First-principles data

Compound	Symmetry	Case	Method	Remark	Result
free pair of neutral strontium and iodine atoms	-	lowest electronic state found, relative to the separate atoms	scalar-relativistic LDA	not checked against measurements	two-body interaction energy at 0.8 Å separation 607.2 eV; two-body interaction energy at 0.9 Å separation 385.6 eV; two-body interaction energy at 1 Å separation 256.4 eV; two-body interaction energy at 1.1 Å separation 175.9 eV; two-body interaction energy at 1.2 Å separation 122.1 eV; two-body interaction energy at 1.3 Å separation 85.41 eV
single Ru atom adsorbed on the bcc W(100) surface in each periodic cell	-	161 Å² surface cell	LAK + Boltzmann transport	the same calculation in r2SCAN missed its lab check; the bare face reconstructs in this cell	diffusivity of surface scattering, 1 - p (0 if perfectly specular) 0.638; (ρ − ρ_bulk)·d per surface of a thick film 14.62 μΩ cm nm; per-defect diffuse scattering cross section 44.4 Å²; resistivity-thickness product increment from surface defects, per unit areal density (1 nm⁻²), referenced to the clean surface 10.18 μΩ cm nm
amorphous InGaZnO4 of low density (4.75 g/cm³)	-	In atom (bonded to 5 O at 2.07 to 2.23 Å), defect-free, quenched sample 5	r2SCAN	such values missed their lab check, which had only other elements; a learned potential made the glass	¹¹⁵In C_Q 412 MHz; asymmetry parameter η of the electric field gradient tensor 0.75
bimolecular oxidative-addition reaction between IrCl(CO)2(g) and HCl(g) producing IrHCl2(CO)2(g)	-	-	CCSD(T)//ωB97X-D3(BJ)	the same calculation in ωB97M-V missed its lab check on activation energies; its basis overbinds saddles with such heavy atoms, so the barrier is probably too low	Δ‡H at 298 K (singlet PES, referenced to separated reactants) -22.7 kJ mol⁻¹
elementary step MoO2Br2* → MoOBr2* + O* on O-covered Mo(110) with 8.0 preadsorbed O atoms per nm²	-	1.12 nm² cell	rev-vdW-DF2	this method missed its lab check on clean surfaces' barriers; the layer rearranges into a higher form than its reference, and a lower one may exist; it may split as it lands; the barrier may be far too high, as the path may not begin at the reactant's lowest pose; the saddle has no imaginary mode on a rigid slab	activation energy (Ea) relative to the adsorbed reactant state 0.50 eV
amorphous mixed oxide of indium, gallium and zinc in the atomic proportions 5:1:3	-	O atom (bonded to 3 In; to 3 In and 1 Ga without the defect; 3.17 Å from the defect) at an O vacancy holding one H (charge +1; as H on metal; the missing O was bonded to 3 In and 1 Zn; nearest metals In at 1.9 Å, In at 2.5 Å, In at 2.5 Å, Zn at 2.6 Å and In at 3.3 Å)	HSE06 on r²SCAN geometries	such values missed their lab check; a learned potential made the glass; includes a lasting rearrangement of the glass	¹⁷O QCC (C_Q) 3.56 MHz
In-P bond-breaking step in wet etching of InP (modeled by the In(OH)2(H2O)-PH2 cluster) by liquid water	-	4 further explicit waters, in pure water, hydrolysis	PBE0-D3(BJ)/SMD//B3LYP-D4	this method missed its lab check; includes the metal's uptake of water; the metal may hold too few waters	Gibbs free energy of association of the separated reactants into the reactant complex at 25 °C -9.4 kJ mol⁻¹; Gibbs energy of the first transition state relative to the separated reactants (3 H transfers, 25 °C) 69.4 kJ/mol; ΔG of INT relative to isolated reactants at 25 °C (bond uncleaved, no new non-water ligand on the metal) 33.7 kJ mol⁻¹; ΔG(separated reactants → product complex) at 25 °C 31.9 kJ mol⁻¹
the gas-phase dissociation OsO2F2 → OsO2F + F	-	-	PBE0-D3(BJ)//ωB97X-D3(BJ)	not checked against measurements	BDE(0 K) 3.35 eV
MoSi2 (moly disilicide)	#139	freestanding (110) thin film (t = 0.68 nm), 3 atomic layers, with 5.6 H atoms/nm² adsorbed in an ordered layer on the top face	PBEsol on rescaled r²SCAN geometries	not checked against measurements	E_ads per H atom (vs. ½ H2, negative = exothermic, ZPE excluded) -0.22 eV
the gas-phase dissociation AsH(SiH3)⁻ → AsH⁻ + SiH3	-	-	ωB97M-V//ωB97X-D3(BJ)	not checked against measurements	dissociation energy at 0 K 3.30 eV
second transition state in the aqueous cleavage of the Si-C bond of Si(CH2SiH3)F2-CH2SiH3 (a cluster model of SiC or SiCO) by HF2⁻	-	3 further explicit waters, etchant at 1 mol/L, associative path; at this point: Si-C breaks and H transfer	B3LYP-D4/C-PCM	-	Si–C distance to the leaving group 2.034 angstrom; imaginary frequency magnitude 846 cm-1
amorphous In-Zn oxide (In:Zn = 1:3)	-	O atom (bonded to 3 Zn; to 4 Zn without the defect; 1.86 Å from the defect) at interstitial H (charge +1; as a hydroxyl; nearest metals Zn at 2.5 Å, Zn at 2.5 Å, Zn at 2.6 Å, Zn at 2.6 Å and Zn at 2.6 Å)	HSE06 on r²SCAN geometries	such values missed their lab check; a learned potential made the glass; includes a lasting rearrangement of the glass; the sign means little, as η is near 1	¹⁷O QCC (C_Q) 3.18 MHz
an O vacancy with added H and F near the interface of amorphous HfO2 on amorphous In3GaZn2O8	-	0.5 Å into the amorphous In3GaZn2O8 from interface 1	HISS	one site in one model; shallow levels aren't counted	lowest-formation-energy charge state with the Fermi level at the valence band edge of amorphous In3GaZn2O8 2 e; charge state of lowest formation energy at the conduction band minimum of amorphous In3GaZn2O8 0.00 e
vitreous Si4O5N2	-	one Xe atom, at one cell's bottleneck, in a ring of 7 Si, 2 N and 5 O atoms, centred 1.6 Å from the nearest atom of the undisturbed glass, closest contact Xe to O 2.56 Å	PBE0-D3(BJ) on r²SCAN+rVV10 geometries	not checked against measurements; a learned potential made the glass	permeation barrier (highest point on the lowest-barrier path through the glass, relative to the free gas) 5.20 eV; energy barrier for diffusion along the easiest path through the glass (highest point minus lowest-energy site) 4.73 eV
gaseous SeOBr	-	name: bromooxoselenium	ωB97X-D3(BJ)	-	vibrational zero-point energy 0.094 eV
second intermediate in the aqueous cleavage of the Si-Si bond of SiF-Si under the dimer of a nine-atom cage cut from Si(100) and capped with H (a cluster model of silicon) by OH⁻	-	3 further explicit waters, etchant at 1 mol/L, associative path; at this point: with the bond broken and a new group on the center	B3LYP-D4/C-PCM	-	d(Si–Si) for the bond to the leaving group 4.500 angstrom; Si–O bond distance (new bond) 1.638 angstrom; entering group–reaction centre–leaving group bond angle 67 degrees
amorphous mixed oxide of indium, gallium and zinc in the atomic proportions 1:4:1	-	O atom (bonded to 1 In and 2 Ga at 1.82 to 2.11 Å), defect-free, quenched sample 2	r2SCAN	such values missed their lab check; a learned potential made the glass	¹⁷O QCC (C_Q) 3.47 MHz; asymmetry parameter η of the electric field gradient tensor 0.60
(101) surface of α-cristobalite SiO2 with Si-CH3 groups at a coverage of 4.9 nm⁻²	-	reacted O2 (turned into CH3O2 (with CH3 from the slab, on Si)), coverage 0.61 per nm²	r²SCAN on r²SCAN+rVV10 geometries	other products may be lower	vacuum level (VL) shift due to the adsorbate, referenced to the adsorbate-free surface 0.01 eV
the aqueous equilibrium [HfCl2(H2O)5]²⁺ + Cl⁻ ⇌ [HfCl3(H2O)5]⁺	-	-	PBE0-D3(BJ)/SMD//B3LYP-D4 with 12 explicit outer waters	the same calculation in ωB97M-V/SMD missed its lab check; the method's mean absolute error on like measurements is 2.2 log units	log K for binding at 25 °C -7.9
loss of Br⁻ from MgBr2 on gas-phase electron attachment to leave neutral MgBr	-	-	ωB97M-V//ωB97X-D3(BJ)	not checked against measurements	thermodynamic threshold (T = 0 K) 0.86 eV
M-phase (P21/c) ZrO2 (100) film with 6 layers of metal ions and vacuum on both sides	-	with 1 H2O taken up on each face per 28 Å² cell	LDA on r²SCAN+rVV10 geometries	not checked against measurements	relative energy ΔE taking the bulk m-phase (P21/c) and isolated H2O at 0 K as zero 182.7 meV per cation
freestanding HfO2 membrane with (011) faces and 8 cation layers, derived from the polar oIII polymorph (Pca2_1)	-	polar axis c, with 1 × (F⁻ added on the positive face and O replaced by F on the negative face) per 37 Å² cell	r²SCAN on r²SCAN+rVV10 geometries	not checked against measurements; rough, as the bare film leaves this phase	reaction energy per pair of surface charges added to the bare film, consuming HF and releasing H2O (negative = favorable) -2.245 eV
reaction Ru(Me-amd)2(CO)2* + O* → Ru(Me-amd)2(CO)* + CO2* on Ru(10-11)	-	Me-amd: N,N'-dimethylacetamidinate	r²SCAN+rVV10//rev-vdW-DF2	this method puts whole depositions too far uphill	surface reaction energy ΔE, each adsorbate in its own cell 0.27 eV
gaseous WI2⁺	-	cation of: tungsten diiodide	ωB97M-V//ωB97X-D3(BJ)	-	ground state multiplicity M 4